Computed values

BaCaLaF7 [P2_1/c, No. 14], spin-unpolarized; r²SCAN+U; E_form -4.3 eV atom⁻¹
ZrTi3Mn4Fe4 [R3m]; r2SCAN; E_form -0.1 eV atom⁻¹
NiPd6InTe [P4/mmm]; r2SCAN; bulk modulus B0 144 GPa
Rb3MgInSn3 [P2_12_12_1, No. 19]; HSEsol; calculated E_gap 1.3 eV
Ba4SnC3 [P2_1/m, No. 11]; r2SCAN; V/N 30 A^3/atom
Hf2TiN4 [P63/mmc]; r2SCAN; V/N 12 A^3/atom
RhZn3Sb3 [P6_3/mmc, No. 194]; r²SCAN+rVV10; V/N 20 A^3/atom
ZrWC2 [R-3m]; r2SCAN; G 213.1 GPa; E-modulus 519 GPa
Pb3Cu3(PO4)4 [C2/c, No. 15]; r²SCAN+rVV10 (remark: the magnetic order is undecided); maximum on-site magnetic moment 0.71 μ_B; Js 0.03 T; min(E_non-FM) − EFM -7 meV per magnetic atom
PdIn2GeTe5 [P21/m]; r²SCAN+rVV10; V/N 30 A^3/atom
LaSc2NbS6 [R-3m]; r²SCAN+rVV10; density 3.98 g cm⁻³; ΔE vs. competing phases 338 meV/atom; cohesion energy 5.57 eV atom⁻¹
ZrV2O5 [Cc, No. 9]; r²SCAN+U; maximum on-site magnetic moment 1.50 μ_B; Js 0.00 T; min(E_non-FM) − EFM -1 meV per magnetic atom